DFT (r2SCAN) gives tetragonal MgCd2Sn (P4/mmm) a c-axis resistivity–mean free path product of 8.026 10⁻¹⁶ Ω m².
DFT-PBEsol gives tetragonal Ag2Cu (P4/mmm) a c-axis resistivity–mean free path product of 8.593 10⁻¹⁶ Ω m².
DFT-PBEsol predicts that tetragonal La2YGa (P4/mmm) (in the La2YSn lattice) has a c-axis resistivity–mean free path product of 13.94 10⁻¹⁶ Ω m².
DFT-PBEsol predicts that Au2AgZn (P4mm) has a c-axis resistivity–mean free path product of 9.828 10⁻¹⁶ Ω m².
DFT (r2SCAN) gives V2Ru3Cu (P4/mmm) a c-axis resistivity–mean free path product of 22.76 10⁻¹⁶ Ω m².
DFT-PBEsol gives CoTe2 (P-3m1) a c-axis resistivity–mean free path product of 25.15 10⁻¹⁶ Ω m².
DFT (r2SCAN) predicts that tetragonal SrPdRuGe2 (I-4m2) (in the SrNiRuGe2 lattice) has a c-axis resistivity–mean free path product of 16.77 10⁻¹⁶ Ω m².
AM05 gives AlB2-type tantalum diboride (P6/mmm) a c-axis resistivity–mean free path product of 5.397 10⁻¹⁶ Ω m².
DFT (r2SCAN) gives tetragonal Zr2Ge (P4/nmm) a c-axis resistivity–mean free path product of 21.39 10⁻¹⁶ Ω m².
DFT-PBEsol gives tetragonal Zr3Te (P4/mmm) a c-axis resistivity–mean free path product of 8.657 10⁻¹⁶ Ω m².
DFT (r2SCAN) gives tetragonal BaPt3P (P4mm) (in the SrPt3P lattice) a c-axis resistivity–mean free path product of 11.85 10⁻¹⁶ Ω m².
DFT (r2SCAN) predicts that tetragonal ZnLaRu2Ge2 (P4mm) (in the MgLaRu2Ge2 lattice) has a c-axis resistivity–mean free path product of 32.63 10⁻¹⁶ Ω m².